DFT results

4-atom Pd cluster on CH3-covered Si(111) with full coverage of one CH3 on each top-layer Si atom, best structure from the search, no reaction with the substrate / GGA-PBEsol (remark: the same calculation in r2SCAN+rVV10 missed its lab check; may include a change of the surface itself; an atom lies within the surface; the lowest form lies wholly beneath the top layer; the flat form isn't level) / binding energy per atom relative to isolated adatoms (positive = bound): 0.27 eV
cluster of 4 nickel atoms on hydroxylated monoclinic HfO2(-111) with terminal and bridging OH densities of 2.3 and 2.3 per nm², best structure from the search, no reaction with the substrate / HSE06+D3(BJ)//r2SCAN+rVV10 (remark: the same calculation in r2SCAN+rVV10 missed its lab check) / binding energy per atom relative to isolated adatoms (positive = bound): 0.57 eV / E_b/n relative to isolated gas-phase atoms (positive = bound): 2.59 eV / E_frag (2 + 2 atoms, fragments adsorbed): 0.90 eV
3-atom Nb nanocluster on adsorbate-free beta-Mo2N(001), best structure from the search, no reaction with the substrate / r2SCAN+rVV10 (remark: this method missed its lab check; rests on an intact structure that is metastable against reacting with the surface; the slab's magnetism may be an artefact) / binding energy per atom relative to isolated adatoms (positive = bound): 0.52 eV / energy required to detach a single atom from the cluster onto the bare surface as an isolated adatom: 0.89 eV / energy per metal atom referenced to the bulk phase of the metal: 1.15 eV / E_b/n relative to isolated gas-phase atoms (positive = bound): 5.61 eV
cluster of 4 Mo atoms on the bare GaN(10-10) surface, best structure from the search, no reaction with the substrate / HSE06+D3(BJ)//r2SCAN+rVV10 (remark: the same calculation in r2SCAN+rVV10 missed its lab check; the intact adatom is only metastable; rests on an intact structure that is metastable against reacting with the surface) / binding energy per atom relative to isolated adatoms (positive = bound): 1.22 eV
a 6-atom Sb cluster on bare CoSi2(111), ending in a Si-Co-Si trilayer, lowest form found, unreacted with the surface / RPBE (remark: the same calculation in r2SCAN+rVV10 missed its lab check; a larger cell may hold a lower, longer shape) / binding energy per atom relative to isolated adatoms (positive = bound): -0.55 eV / energy required to detach a single atom from the cluster onto the bare surface as an isolated adatom: -1.31 eV / E_b/n relative to isolated gas-phase atoms (positive = bound): 2.73 eV / E_frag (4 + 2 atoms, fragments adsorbed): -1.78 eV / E_frag (3 + 3 atoms, fragments adsorbed): -2.44 eV
Sn3 adsorbed on single-layer 1T-HfS2, best structure from the search, no reaction with the substrate / r2SCAN+rVV10 (remark: this method missed its lab check) / binding energy per atom relative to isolated adatoms (positive = bound): 0.34 eV / energy required to detach a single atom from the cluster onto the bare surface as an isolated adatom: 0.83 eV / E_b/n relative to isolated gas-phase atoms (positive = bound): 2.32 eV
4-atom Sb cluster on hydroxylated α-Al2O3(0001), with 15.3 bridging OH per nm², best structure from the search, no reaction with the substrate / GGA-PBEsol (remark: the same calculation in r2SCAN+rVV10 missed its lab check; a cluster changed between flat and heaped in this method; the flat form isn't level) / binding energy per atom relative to isolated adatoms (positive = bound): 2.10 eV / energy required to detach a single atom from the cluster onto the bare surface as an isolated adatom: 3.32 eV / E_b/n relative to isolated gas-phase atoms (positive = bound): 2.69 eV / E_frag (2 + 2 atoms, fragments adsorbed): 2.94 eV
a 6-atom Pd cluster on α-cristobalite SiO2(101) with 2.4 OSiMe3 and 2.4 OH per nm², lowest form found, unreacted with the surface / HSE06+D3(BJ)//r2SCAN+rVV10 (remark: the same calculation in r2SCAN+rVV10 missed its lab check; may include a change of the surface itself; an atom lies within the surface; rests on an intact structure that is metastable against reacting with the surface) / binding energy per atom relative to isolated adatoms (positive = bound): 0.56 eV / E_frag (4 + 2 atoms, fragments adsorbed): 1.26 eV